[PET-OMAD-S+D3(BJ) (machine-learned potential)] YLaSe4 (C2/m): enthalpy of formation = -1.54 eV atom⁻¹
[PET-OMat-S (machine-learned potential)] SnAlLu (P-6m2): enthalpy of formation = -0.36 eV atom⁻¹
[HSE06] Cu2ScMg (P4/mmm) (remark: doubtful: it includes the strain energy of another functional's geometry): enthalpy of formation = -0.18 eV atom⁻¹
[rev-vdW-DF2] AlAgTa (I4mm): enthalpy of formation = -0.03 eV atom⁻¹
[RPA@r²SCAN] silver monoxide (P42/mmc) (remark: doubtful: it includes the strain energy of another functional's geometry): enthalpy of formation = -0.01 eV atom⁻¹ [expt.: Ag2O2 (P21/c): formation enthalpy = -24.27 kJ/mol]
[PET-OMat-S (machine-learned potential)] IrPbKH6 (P3m1) (remark: doubtful: it relaxed to a cell whose proportions differ from the given one's by over 8%): enthalpy of formation = -0.17 eV atom⁻¹
[rev-vdW-DF2] Al3PdCa2 (R-3m): enthalpy of formation = -0.56 eV atom⁻¹
[PBEsol] In2Ni2Sr (I4/mmm): enthalpy of formation = -0.20 eV atom⁻¹
[mBEEF] Rh3InSr2O8 (R3m): enthalpy of formation = -1.75 eV atom⁻¹
[r2SCAN] Mg2CdS2Se (Imm2): enthalpy of formation = -1.34 eV atom⁻¹
[HSE06] Si7C (Cm): enthalpy of formation = 0.22 eV atom⁻¹
[PET-OMAD-S (machine-learned potential)] Ir2Pt (P-3m1): enthalpy of formation = 0.03 eV atom⁻¹